First-principles data

Formula, Space group, Case, Method, Remark, Result
nickel disilicide, "Fm-3m, #225", "Ir diffusing by the vacancy mechanism, on Ni's site, paired with a vacancy of Ni", RPBE on r2SCAN geometries, not checked against measurements; an upper bound; activation energies built on it missed their lab check, activation energy for migration in three dimensions 3.99 eV; energy of the highest solute–vacancy exchange transition state above the lowest-energy solute–vacancy pair 2.55 eV
zirconium carbide, "Fm-3m, #225", migration of the Nb interstitial, PBEsol on r2SCAN geometries, not checked against measurements, "activation energy for migration in three dimensions 1.29 eV; transition-state solution energy of Nb, highest saddle, vs. elemental bulk Nb 9.91 eV"
Ag, Fm-3m, "Pt migration by the vacancy mechanism, path: the lowest for long-range travel, on Ag's site, paired with a vacancy of Ag", RPBE, -, activation energy for migration 1.07 eV
diffusion of the interstitial C along the coincidence interface of Si-terminated CoSi2(111) with β-Si3N4(0001), -, "matched at 4:1 surface cells, rotated by 0°, Si3N4 strained by -1.2% and -1.2%", r²SCAN, "this method missed its lab check; an idealized interface; depends on the coverage, as the cell is narrow", barrier height for diffusive migration along [-101] 1.62 eV; barrier height for diffusive migration along [1-21] 1.62 eV
tungsten, "Pm-3n, #223", "Cd diffusing by the vacancy mechanism, on W's site, paired with a vacancy of W", r²SCAN, not checked against measurements, activation energy for migration in three dimensions 3.24 eV; energy of the highest solute–vacancy exchange transition state above the lowest-energy solute–vacancy pair 1.58 eV; solute–vacancy binding enthalpy at 0 K (positive when the pair is bound) 0.63 eV
cadmium telluride, -, "migration of the O interstitial, path: the lowest for long-range travel, charge 0", HSE, not checked against measurements, activation energy for migration 1.07 eV
Pd2Si, P-62m, "Bi migration by the vacancy mechanism, on Pd's site, paired with a vacancy of Pd", RPBE on r2SCAN geometries, not checked against measurements; activation energies built on it missed their lab check, "in-plane migration barrier, (001) plane 1.18 eV; upper bound on the migration barrier for three-dimensional diffusion 2.26 eV; energy of the highest solute–vacancy exchange transition state above the lowest-energy solute–vacancy pair 1.15 eV"
tantalum disilicide, "P6222, #180", "Fe diffusing by the vacancy mechanism, on Ta's site, paired with a vacancy of Ta", optB86b-vdW on r2SCAN geometries, not checked against measurements; an upper bound; a lower path may be missing; activation energies built on it missed their lab check, energy barrier for migration parallel to [010] 5.22 eV; upper bound on the migration barrier for three-dimensional diffusion 5.46 eV; energy of the highest solute–vacancy exchange transition state above the lowest-energy solute–vacancy pair 3.83 eV